Computed values

Q: What does rev-vdW-DF2//r2SCAN+rVV10 give for the etch step Br2(g) → Br (on a further Si) + Br (on the site's own Si), with the surface's Si-Si parted, and Si-H formed (the first reaction of Br2 near the Si-H end group's bond of (*Si)(*SiH)2SiH) on Si(110) surface with each topmost Si atom bonded to one H atom (1.25 nm² cell) (remark: not checked against measurements)?
A: The adsorption energy before reaction (negative if bound) is -0.33 eV and the reaction energy (from the separated reactants to the product) is -0.57 eV.

Task: estimate the HSE06-D3(BJ)//r2SCAN+rVV10 with a ωB97M-V cluster correction result for the etch step (*O)3Si(OCH3) + HCl(g) → (*O)3SiCl + CH3OH(g) (HCl replacing OCH3) on (101) α-cristobalite SiO₂ bearing 4.9 OCH₃ groups per nm² (1.63 nm² cell) (remark: not checked against measurements).
Answer: adsorption energy before reaction (negative if bound) -0.28 eV, reaction energy (from the separated reactants to the separated products) 0.31 eV, reaction energy (from the separated reactants to the adsorbed products, before desorption) -0.03 eV and desorption energy of the gaseous product 0.34 eV

Task: estimate the r2SCAN+rVV10 result for the reaction SiH2Br2(g) → SiH2Br* + Br* (dissociative adsorption; SiH2Br goes to the Ge rest atom and Br to the Ge adatom) at an adatom and the nearest rest atom (bare Ge and bare Ge) on clean Ge(111)-2×2 with adatoms (1.66 nm² cell) (remark: not checked against measurements).
Answer: adsorption energy before reaction (negative if bound) -0.44 eV and reaction energy (from the separated reactants to the product) -1.31 eV